DFT results

## La2GaAl2Sn in Amm2
HSE results
computed energy band gap: 0.00 eV